First-principles data

Calculations on Fe₂Ni (space group No. 139) (at p = 3 GPa) with GGA-PBE yield a DOS within ~0.2 eV of E_F of 0.800 states/eV per atom, an average Fermi velocity of 3.630 10⁵ m/s, a spin polarization around the Fermi energy of -32.06 % and a maximum local spin moment of 2.504 μB.